According to vdW-DF-cx, the (110) surface of Sr2PdCuAs4 (Amm2) (7.9 Å film) has an electron work function of 3.54 eV.
According to MVS, the intermetallic La2Pd2In (100) surface (P4/mbm, No. 127) (3.9 Å slab) has an electron work function of 2.40 eV.